Simulation summary

formula & space group & system & theory & remark & result \\
\hline
reaction Mo((CH3)3CN)2(N(CH3)2)* → Mo((CH3)3CN)2* + N(CH3)2* on Mo/Si-terminated tetragonal MoSi2(110) & - & - & RPBE//rev-vdW-DF2 & this method puts whole depositions too far uphill & surface reaction energy ΔE, each adsorbate in its own cell -0.31 eV \\
wurtzite AlN & P6_3mc & C-for-N substitution adjacent to a Ca-for-Al substitution, charge -1, spin 1/2, about C3v symmetry, nucleus: Al with 4 N at 1.90 to 1.93 Å, 2.67 Å from the atom with the most spin & r²SCAN on HSE06 geometries & - & ²⁷Al quadrupolar coupling constant 4.04 MHz; N↑ − N↓ in the atom's Voronoi cell 0.010 electrons \\
VSi2 & P6_222 & C_i migration, C adjacent to 2 Si and 2 V at the highest saddle for diffusion parallel to the (001) plane & r2SCAN meta-GGA & - & energy ħω of the lower of the two C modes transverse to the diffusion path (frozen lattice) 76 meV; energy ħω of the higher of the two C modes transverse to the diffusion path (frozen lattice) 101 meV \\
wurtzite GaN & P63mc & Ca on Ga's site next to F on N's site, in its lowest form at each charge & HSE06 hybrid DFT & not checked against measurements & P_min (q = +1, EF at VBM), lowest principal value of the elastic dipole tensor Pij (P > 0 for expansion) 12.8 eV; second-largest principal value of the elastic dipole tensor Pij at q = +1 with the Fermi level at the valence band edge (positive sign for expansion) 19.1 eV; maximum eigenvalue of the elastic dipole tensor Pij for q = +1 and EF = E_VBM (positive = expansive) 19.9 eV \\
bare monoclinic HfO2(001) & - & C atom (in C6H15O3Si; bonded to 3 H and C; one of 3 alike) of reacted Si(OEt)4 (split into C6H15O3Si (on Hf and O) and C2H5O (on Hf)), coverage 0.95 per nm² & r²SCAN ΔSCF on r²SCAN+rVV10 geometries & not checked against measurements; the surface is metastable, as it has a lower form; other products may be lower & C 1s BE shift relative to C bonded to 3 H and C in isolated gas-phase Si(OEt)4 0.65 eV; initial-state part of the C 1s shift (relative to C bonded to 3 H and C in gaseous Si(OEt)4) 1.59 eV; final-state (screening) part of the C 1s shift (relative to C bonded to 3 H and C in gaseous Si(OEt)4) -0.94 eV \\
Os & P6_3/mmc & self-supporting film (orientation (0001), thickness 0.65 nm), slab of 3 atomic layers, ordered O adlayer (7.7 atoms/nm²) on the top surface & r2SCAN meta-GGA & this method missed its lab check on elements' work functions & (Φ_top + Φ_bottom)/2 5.42 eV \\
gaseous Cr(CO)5(N2)⁺ & - & doublet, cation of: pentacarbonyl(dinitrogen)chromium & ωB97X-D3(BJ) & - & highest spin population of a single coordinated CO from Hirshfeld analysis 0.05; Hirshfeld spin population on the dinitrogen ligand 0.03 \\
substitutional Ta on Ti sites at the (131) twin boundary of C54-TiSi2 & - & Γ = 1/0.73 atoms/nm², orthorhombic axes labelled so that a < b < c & RPBE & not checked against measurements & change in Griffith work of interfacial separation per solute atom (Rice-Wang, negative if embrittling), solute kept at the site where cleavage finds it 0.60 eV \\
diamond (C) & - & Be substitutional adjacent to a Mg substitutional, most stable geometry for each charge state & HSE06 hybrid DFT & - & relaxation volume in charge state -1 with the Fermi level at the valence band maximum 10.7 Å^3; V_rel (q = -1, EF = CBM) 9.8 Å^3; biaxial strain coefficient of the defect formation energy ((001) plane, tensile positive), lowest value over all orientations, charge state -1, Fermi energy at the valence-band edge -601 meV/%; maximum dE_f/dε over defect orientations for biaxial tensile strain in the (001) plane, q = -1, EF at the VBM -527 meV/%; strain derivative of the defect formation energy for uniaxial stress along [110] (tensile strain positive), charge state -1, EF at the VBM, minimum over defect orientations -386 meV/%; maximum strain derivative of the defect formation energy over orientations, uniaxial tension along [110], charge state -1, Fermi level at the VBM -209 meV/% \\
Al,Ta-codoped polar orthorhombic Hf0.5Zr0.5O2 (Pca2₁) with 6.25% Al and 6.25% Ta on the cation sites & - & (001) thin film under 0% biaxial strain, one quasirandom Hf14Zr14Al2Ta2O64 supercell & r²SCAN+rVV10 & - & average transverse effective charge Z*T of Al 3.43 e; average transverse effective charge Z*T of Hf 5.24 e; average transverse effective charge Z*T of Zr 5.31 e; average transverse effective charge Z*T of Ta 6.18 e; average transverse effective charge Z*T of O -2.61 e \\
the gas-phase ligand exchange ScCl3 + Ga(CH3)3 → Sc(CH3)Cl2 + Ga(CH3)2Cl & - & - & collision-limit rate theory on r²SCAN-D4//ωB97X-D3(BJ) & not checked against measurements; no saddle was found, and the real rate may be far lower & upper limit to log₁₀ k at 100 °C (high-pressure limit, k in cm³ molecule⁻¹ s⁻¹) -17.8; upper limit to log₁₀ k at 200 °C (high-pressure limit, k in cm³ molecule⁻¹ s⁻¹) -15.7; upper limit to log₁₀ k at 300 °C (high-pressure limit, k in cm³ molecule⁻¹ s⁻¹) -14.4; upper limit to log₁₀ k at 400 °C (high-pressure limit, k in cm³ molecule⁻¹ s⁻¹) -13.4 \\
amorphous oxide with a metal composition of In:Ga:Zn = 1:3:2 & - & Zn atom (bonded to 6 O; to 5 O without the defect; 3.84 Å from the defect) at an O vacancy (charge +2; the missing O was bonded to 2 Ga and 1 Zn; nearest metals Ga at 1.9 Å, Zn at 2.1 Å, Ga at 2.6 Å, Ga at 3.2 Å and Zn at 3.3 Å) & r2SCAN meta-GGA & not checked against measurements; a learned potential made the glass; without the cell's charged background, about 0.2 eV higher per unit of positive charge; with the core hole its sign may differ & Zn 1s binding energy shift without final-state effects, relative to the Zn average in the defect-free film 0.03 eV; Zn 1s BE shift (initial state only, same atom, defective minus pristine) 0.09 eV \\
adsorbed Ta monomer on the clean (0001) surface of beta-Si3N4 & - & unreacted on the surface & DFT (PBEsol) & the same calculation in r2SCAN+rVV10 missed its lab check; the intact adatom is only metastable; the surface is metastable, as it has a lower form & −E_ads, relative to the free atom (positive for stable adsorption) 8.95 eV \\
N diffusion in Ru toward the stepped (10-15) surface & - & least strongly bound atom of the N adlayer (9.9 nm⁻², 10 per cell), from its lowest-energy site within 2.15 Å below the surface to its lowest-energy adsorption site, other adatoms remaining on the surface & r²SCAN+rVV10 on rescaled rev-vdW-DF2 geometries & not checked against measurements; the saddle leads to a state with another adatom moved & overall barrier height excluding zero-point energy 1.60 eV \\
Si(111), with one H on each top Si atom, then modified (added HF: 5.2 per nm²) & - & recoil ejection of F from the surface, kick along the outward normal to the F atom, which has 1 F-Si bond to the surface and is outermost, 1.15 nm² cell at 0 K & r²SCAN molecular dynamics & this method missed its lab check on differences between elements' cohesive energies; from the kinematics of one elastic head-on hit from behind, so not a sputtering threshold & incident He ion energy Ei at which T_max reaches the recoil threshold 14.8 eV; incident Ne ion energy Ei at which T_max reaches the recoil threshold 8.52 eV; incident Ar ion energy Ei at which T_max reaches the recoil threshold 9.74 eV; incident Kr ion energy Ei at which T_max reaches the recoil threshold 14.1 eV; incident Xe ion energy Ei at which T_max reaches the recoil threshold 19.3 eV; knock-on threshold (incident electron energy) 69.0 keV \\
alpha-BeO & - & B-for-Be substitution adjacent to H at an interstitial site, charge 0, Cs symmetry, atom: the defect's H, with 1 B and 2 Be as neighbours & r2SCAN meta-GGA & - & Einstein frequency along the stiffest axis (all other atoms fixed) 2924 cm⁻¹; Einstein wavenumber along the intermediate principal axis (all other atoms fixed) 1796 cm⁻¹; Einstein wavenumber along the softest principal axis (all other atoms fixed) 1636 cm⁻¹ \\